Computed values

formula, functional, distance to the closest Pd atom at the transition state for the easiest surface hop [Å], vertical distance above the clean surface's outermost atom at the saddle of the minimum-barrier hop [Å], Bader charge at the saddle point for the most favorable hop [e], "abs(μ_spin) on the adatom (Hirshfeld, easiest-hop saddle) [μB]"
a single Zn adatom on Pd(111), DFT-PBEsol, 2.39, 1.86, 0.40, 0.00